First-principles data

rhombohedral Ni2CoRu2Si10 (R3m, no. 160), external pressure of 4 GPa; DFT-r2SCAN; volume 13.3 Å³ per atom